formula & system & theory & remark & smallest separation between an Zn atom of the molecule and an H atom of an inhibitor [angstrom] & vertical position of the precursor's Zn atom relative to the topmost non-hydrogen atom of the unperturbed layer, positive above [angstrom] & Bader net charge of the adsorbate [e] \\
\hline
amorphous Al2O3 with 7.2 OH per nm² & diethylzinc adsorbed on a full inhibitor layer of aniline (bound by aniline + OH* → C6H6N* + H2O; 4.5 per nm²), 1.11 nm² cell & r²SCAN+rVV10 & one patch of a glass that a learned potential made; the slab has a lower form & 2.64 & 1.6 & 0.00 \\